Simulation summary

Calculations on an N atom (in C4H14N3Zr; bonded to 2 H and Zr; accepting an H bond from O) of the adsorbed product of the step O-Zr(NMe2)3* + NH3 → O-Zr(NH2)(NMe2)2* + HNMe2 (earlier: Zr(NMe2)4 binds at O-H and loses NMe2 as HNMe2) on α-cristobalite SiO2(101) with 4.9 single silanols per nm² (coverage 0.61 per nm²) with r2SCAN+rVV10 (remark: the product may have lower forms) yield a d(N–H) of 1.01 angstrom, a d(N–Zr) of 2.13 angstrom, a length of the hydrogen bond accepted from oxygen, measured between H and the acceptor of 1.68 angstrom and a vertical position with respect to the top non-H surface atom prior to adsorption of 1.5 angstrom.